First-principles data

RPBE on rescaled PBEsol geometries gives a free-standing 1.13 nm thick (111) film of Pt (Fm-3m) (5 atomic layers, with 7.5 F atoms/nm² adsorbed in an ordered layer on the top face) a density of states at the Fermi level (per atom of the conductor) of 2.36 states/(eV atom). r²SCAN on PBEsol geometries gives oxygen atoms inserted at random interstitial positions in VSi2 (vanadium disilicide) (#180) (c = 5.8/100 per lattice site, FM starting guess) (remark: the interstitials may not be on their most stable site; not fully relaxed; this functional tends to overestimate metals' moments) a density of states at the Fermi level of 0.42 states/(eV atom). LDA on PBEsol geometries gives random vacancies on the Al sublattice of Nb3Al (triniobium aluminide) (#223) (concentration 25% on the aluminum sublattice, 6.2 per 100 sites overall) (remark: the lattice partly rebuilt itself on relaxing; not fully relaxed) a density of states at the Fermi level of 1.1 states/(eV atom). RPBE on rescaled r²SCAN geometries gives a freestanding NW (wire axis ∥ [110], D = 1.58 nm) of NbP (niobium monophosphide) (#109) (modeled as a periodic Nb29P29 cell of 58 atoms) (remark: partly reconstructed from the ideal cut; functionals differ widely on its moments) a density of states at the Fermi level of 0.554 states/(eV atom). PBEsol on rescaled r²SCAN geometries gives a free-standing 1.07 nm thick (001) film of TiSi2 (Fddd) (with a the shortest axis and c the longest, 5 atomic layers, with 5.1 Cl atoms/nm² adsorbed in an ordered layer on the top face) a density of states at the Fermi level (per atom of the conductor) of 0.324 states/(eV atom). LDA on PBEsol geometries predicts that randomly placed Y vacancies in YAl (Cmcm) (6.2 per 100 lattice sites, or 12% of the Y sites) (remark: even the perfect host changes shape in PBEsol, so it may not keep this structure; the lattice partly rebuilt itself on relaxing; a cell changed shape, which a film might not allow) has a density of states at the Fermi level of 0.91 states/(eV atom). DFT (PBEsol) predicts that a random distribution of Ta on the Al sublattice of RuAl (ruthenium monoaluminide) (#221) (concentration 6% on the aluminum sublattice, 2.8 per 100 sites overall) has a density of states at the Fermi level of 0.77 states/(eV atom). DFT (PBEsol) gives randomly placed Si atoms on Zr sites in Zr2Si (I4/mcm) (6.2 per 100 lattice sites, or 9% of the Zr sites) a density of states at the Fermi level of 0.52 states/(eV atom). DFT (r2SCAN) gives a freestanding 1.7-nm-thick (010)-oriented thin film of HfSi2 (hafnium disilicide) (#63) (slab of 11 atomic layers cleaved to leave Si 2.10 Å above the underlying Hf plane on each face) a density of states at the Fermi level of 0.340 states/(eV atom). LDA on PBEsol geometries predicts that a random distribution of Ge on the Ta sublattice of Ta (tantalum metal) (#229) (c = 3.0/100 per lattice site) has a density of states at the Fermi level of 1.2 states/(eV atom). r²SCAN on PBEsol geometries predicts that a random distribution of Sb on the Al sublattice of NiAl (nickel monoaluminide) (#221) (concentration 24% on the aluminum sublattice, 11.8 per 100 sites overall) (remark: a cell changed shape, which a film might not allow) has a density of states at the Fermi level of 0.34 states/(eV atom). PBEsol on rescaled r²SCAN geometries gives a free-standing 0.73 nm thick (100) film of PtAl (P213) (6 atomic layers, both faces Al/Pt-terminated and cut 0.92 Å above the next Al/Pt layer, with 4.2 N atoms/nm² adsorbed in an ordered layer on the top face) a density of states at the Fermi level (per atom of the conductor) of 0.326 states/(eV atom). DFT (r2SCAN) gives a freestanding NW (wire axis ∥ [100], D = 0.76 nm) of HfN (hafnium mononitride) (#225) (modeled as a periodic Hf9N9 cell of 18 atoms) a density of states at the Fermi level of 0.530 states/(eV atom). DFT (r2SCAN) predicts that a freestanding NW (wire axis ∥ [110], D = 1.33 nm) of Al3Ti (titanium trialuminide) (#139) (D022, Al36Ti12 per repeat unit, i.e. 48 atoms) (remark: magnetic here, unlike the bulk, perhaps spuriously) has a density of states at the Fermi level of 0.517 states/(eV atom). PBEsol on rescaled r²SCAN geometries gives a free-standing 0.42 nm diameter [110] nanowire of Mo (Im-3m) (4 atoms per repeat) a density of states at the Fermi level of 0.967 states/(eV atom). DFT (PBEsol) gives disorder due to antisite defects in CoAl (cobalt monoaluminide) (#221) (Bragg–Williams order parameter 0.75, with 1 for perfect order and 0 for complete disorder, initialized ferromagnetically) (remark: from only two cells) a density of states at the Fermi level of 0.71 states/(eV atom) and an energy above the perfect crystal of 0.188 eV/atom.